DFT results

Task: estimate the r2SCAN+rVV10 result for a wurtzite AlN(0001) film sandwiched between two Pt(111) electrodes under short-circuit boundary conditions (16 cation layers thick, fcc Pt strained to match the film, abrupt interfaces, single domain) (remark: not checked against measurements).
Answer: min. principal electrode strain for lattice matching to the film (tensile > 0) -3.5 % and maximum principal strain of the electrode matched to the film (tensile positive) -3.5 %

Task: estimate the r2SCAN+rVV10 result for a short-circuited CoSi₂(001)/Hf₀.₅Zr₀.₅O₂(001)/CoSi₂(001) capacitor with a ferroelectric Pca2_1 film and Si-terminated electrodes (ordered-alloy film of 10 cation layers, fluorite-structure CoSi₂ strained to the film lattice, monodomain with sharp interfaces, polarization relative to the cubic fluorite phase) (remark: not checked against measurements).
Answer: min. principal electrode strain for lattice matching to the film (tensile > 0) -5.1 % and maximum principal strain of the electrode matched to the film (tensile positive) -1.2 %

Q: What does r2SCAN+rVV10 give for a shorted capacitor of wurtzite AlN (0001) between SrO-ended SrVO3(001) electrodes (8 cation planes thick, cubic perovskite SrVO3 strained to fit the film, single domain) (remark: not checked against measurements)?
A: The min. principal electrode strain for lattice matching to the film (tensile > 0) is -0.6 % and the maximum principal strain of the electrode matched to the film (tensile positive) is 3.3 %.

Task: estimate the r2SCAN+rVV10 result for a zero-bias junction of w-Al₀.₆₇Sc₀.₃₃N(0001) with Ti-terminated TiN(111) on both sides (8-cation-layer film, minority cations ordered in zigzag chains, rocksalt TiN electrodes strained to the film lattice, monodomain) (remark: not checked against measurements).
Answer: min. principal electrode strain for lattice matching to the film (tensile > 0) -5.6 % and maximum principal strain of the electrode matched to the film (tensile positive) -5.1 %

Q: What does r2SCAN+rVV10 give for a shorted capacitor of polar (Pca21) Hf0.5Zr0.5O2 (001) between TaN(110) electrodes (8 cation planes thick, ordered alloy, rock-salt TaN strained to fit the film, abrupt single-domain model, polarization counted from cubic fluorite) (remark: not checked against measurements)?
A: The min. principal electrode strain for lattice matching to the film (tensile > 0) is -2.4 % and the maximum principal strain of the electrode matched to the film (tensile positive) is -0.6 %.

Q: What does r2SCAN+rVV10 give for a zero-bias junction of w-Ga₀.₆₇Sc₀.₃₃N(0001) with N-terminated NbN(111) on both sides (single-domain film of 8 cation layers, zigzag-chain ordering of the minority cation, abrupt interfaces, rocksalt NbN coherently strained to the film) (remark: not checked against measurements)?
A: The min. principal electrode strain for lattice matching to the film (tensile > 0) is 6.2 % and the maximum principal strain of the electrode matched to the film (tensile positive) is 6.2 %.

Task: estimate the r2SCAN+rVV10 result for a tetragonal KNbO₃(001) thin film (space group P4mm) with aluminum (001) top and bottom electrodes shorted together (17 cation planes thick, ending in KO, fcc Al strained to fit the film, abrupt single-domain model) (remark: not checked against measurements).
Answer: min. principal electrode strain for lattice matching to the film (tensile > 0) -0.4 % and maximum principal strain of the electrode matched to the film (tensile positive) -0.4 %

Q: What does r2SCAN+rVV10 give for a tetragonal PbTiO₃(001) thin film (space group P4mm) with aluminum (001) top and bottom electrodes shorted together (17 cation planes thick, ending in PbO, fcc Al strained to fit the film, abrupt single-domain model) (remark: not checked against measurements)?
A: The min. principal electrode strain for lattice matching to the film (tensile > 0) is -2.6 % and the maximum principal strain of the electrode matched to the film (tensile positive) is -2.6 %.

Task: estimate the r2SCAN+rVV10 result for a shorted capacitor of wurtzite GaN (0001) between Cr(110) electrodes (8 cation planes thick, bcc Cr strained to fit the film, single domain) (remark: not checked against measurements).
Answer: min. principal electrode strain for lattice matching to the film (tensile > 0) -2.3 % and maximum principal strain of the electrode matched to the film (tensile positive) -0.3 %

Task: estimate the r2SCAN+rVV10 result for a short-circuited CoAl(110)/wurtzite AlN(0001)/CoAl(110) capacitor (8 cation layers thick, CsCl-type CoAl strained to match the film, abrupt interfaces, single domain) (remark: not checked against measurements).
Answer: min. principal electrode strain for lattice matching to the film (tensile > 0) -4.7 % and maximum principal strain of the electrode matched to the film (tensile positive) -2.7 %

Q: What does r2SCAN+rVV10 give for a shorted capacitor of polar (Pca21) Hf0.5Zr0.5O2 (001) between Ag(111) electrodes (8 cation planes thick, ordered alloy, fcc Ag strained to fit the film, abrupt single-domain model, polarization counted from cubic fluorite) (remark: not checked against measurements)?
A: The min. principal electrode strain for lattice matching to the film (tensile > 0) is 4.6 % and the maximum principal strain of the electrode matched to the film (tensile positive) is 4.9 %.

Q: What does r2SCAN+rVV10 give for a shorted capacitor of monoclinic (P21/c) ZrO2 (001) between Ti-ended TiN(111) electrodes (8 cation planes thick, clamped to the polar phase's lattice, twofold axis a along the polar phase's long axis, rock-salt TiN strained to fit the film, abrupt single-domain model) (remark: not checked against measurements)?
A: The min. principal electrode strain for lattice matching to the film (tensile > 0) is 1.7 % and the maximum principal strain of the electrode matched to the film (tensile positive) is 1.9 %.

Q: What does r2SCAN+rVV10 give for a tetragonal PbTiO₃(001) thin film (space group P4mm) with platinum (001) top and bottom electrodes shorted together (13 cation planes thick, ending in TiO2, fcc Pt strained to fit the film, abrupt single-domain model) (remark: not checked against measurements)?
A: The min. principal electrode strain for lattice matching to the film (tensile > 0) is -1.4 % and the maximum principal strain of the electrode matched to the film (tensile positive) is -1.4 %.

Task: estimate the r2SCAN+rVV10 result for a shorted capacitor of polar (Pca21) HfO2 (001) between N-ended MoN(0001) electrodes (8 cation planes thick, NiAs-type MoN strained to fit the film, abrupt single-domain model, polarization counted from cubic fluorite) (remark: not checked against measurements).
Answer: min. principal electrode strain for lattice matching to the film (tensile > 0) 5.4 % and maximum principal strain of the electrode matched to the film (tensile positive) 5.7 %

Task: estimate the r2SCAN+rVV10 result for a tetragonal PbZr₀.₅Ti₀.₅O₃(001) thin film (space group P4mm) with platinum (001) top and bottom electrodes shorted together (17 cation planes thick, ending in (Zr,Ti)O2, ordered alloy, fcc Pt strained to fit the film, abrupt single-domain model) (remark: not checked against measurements).
Answer: min. principal electrode strain for lattice matching to the film (tensile > 0) 1.3 % and maximum principal strain of the electrode matched to the film (tensile positive) 1.3 %

Q: What does r2SCAN+rVV10 give for a P4mm PbTiO₃(001) slab between two RuO₂-terminated SrRuO₃(001) electrodes held at the same potential (17 cation layers, PbO-terminated, cubic perovskite SrRuO₃ strained to match the film, abrupt interfaces, single domain) (remark: not checked against measurements)?
A: The min. principal electrode strain for lattice matching to the film (tensile > 0) is -1.0 % and the maximum principal strain of the electrode matched to the film (tensile positive) is -1.0 %.